{"compound": "Pt7Ga", "space_group": "Fm-3m", "method": "r2SCAN meta-GGA", "states at the Fermi level per eV per atom of its element (Pt 5d)": 1.32, "states at the Fermi level per eV per atom of its element (Ga 4s)": 0.24, "states at the Fermi level per eV per atom of its element (Ga 4p)": 0.077}
{"compound": "Ca5Pt3", "space_group": "P63/mcm", "method": "r2SCAN meta-GGA", "mean Bader charge (Ca) [e]": 1.30, "mean Bader charge (Pt) [e]": -2.16}
{"compound": "CuGaOS", "space_group": "P21/c", "method": "r2SCAN + SOC", "valence spin splitting [meV]": 0.00, "valence spin splitting coefficient α [eV Å]": 0.00, "conduction spin splitting [meV]": 0.00, "conduction spin splitting coefficient α [eV Å]": 0.00}
{"compound": "U3HfZr2N6", "space_group": "C2/m", "method": "HSE06 hybrid DFT", "calculated band gap [eV]": 0.0}
{"compound": "Mn3Cr3Se8", "space_group": "R-3m", "method": "r2SCAN meta-GGA", "mean Bader charge (Mn) [e]": 1.17, "mean Bader charge (Cr) [e]": 1.28, "mean Bader charge (Se) [e]": -0.92}
{"compound": "La6GeSi2", "space_group": "Immm", "method": "r2SCAN meta-GGA", "volume [Å³/atom]": 30}
{"compound": "CrFe2Rh5", "space_group": "Pbam", "method": "r2SCAN meta-GGA", "electrons per atom (filled shells, Cr 3d)": 4.9, "band centre from the Fermi level (filled shells, Cr 3d) [eV]": -2.26, "electrons per atom (filled shells, Fe 3d)": 6.4, "band centre from the Fermi level (filled shells, Fe 3d) [eV]": -3.46, "electrons per atom (filled shells, Rh 4d)": 8.3, "band centre from the Fermi level (filled shells, Rh 4d) [eV]": -2.74}
{"compound": "Au3SnP7", "space_group": "P21/m", "method": "r2SCAN meta-GGA", "electron mass (at 5° from the normal to the ab plane) [m_e]": 0.14, "electron mass (along b) [m_e]": 0.31, "electron mass (at 5° from a) [m_e]": 2.7}
{"compound": "TaPd8Au2", "space_group": "C2/m", "method": "r2SCAN meta-GGA", "resistivity times mean free path along worst axis [×10⁻¹⁶ Ω m²]": 30.2}
{"compound": "AlTiV2O6", "space_group": "R3", "method": "r2SCAN+U", "net moment [μB/atom]": 0.0}
{"compound": "Ag2PdO2", "space_group": "C2/m", "method": "HSE06 hybrid DFT", "calculated least direct gap [eV]": 1.92, "calculated band gap with spin-orbit coupling [eV]": 1.57}
{"compound": "Tl2PuBr6", "space_group": "P-31m", "method": "r2SCAN+rVV10", "nearest neighbours (Pu–Br) [Å]": 2.77, "nearest neighbours (Tl–Br) [Å]": 3.27}
{"compound": "Sc4Bi2SbAs", "space_group": "P2/m", "method": "r2SCAN+rVV10", "permittivity at 633 nm (ε1)": 8.8, "permittivity at 633 nm (ε2)": 13}
{"compound": "Fe5Pt3", "space_group": "Cmmm", "method": "r2SCAN meta-GGA", "sizes of spin moments (with spin-orbit coupling, Fe) [μB]": 3.16, "sizes of spin moments (with spin-orbit coupling, Pt) [μB]": 0.40, "net spin moment (with spin-orbit coupling) [μB per formula unit]": 16.36}
{"compound": "MgUCl6", "space_group": "C2/m", "method": "r2SCAN+rVV10", "hole mass (along a) [m_e]": 7.0, "hole mass (normal to the ab plane) [m_e]": 39, "hole mass (along b) [m_e]": 48}
{"compound": "Sr3Ga4Sn2", "space_group": "C2/m", "method": "r2SCAN meta-GGA", "mean Bader charge (Sr) [e]": 1.38, "mean Bader charge (Ga) [e]": -0.56, "mean Bader charge (Sn) [e]": -0.94}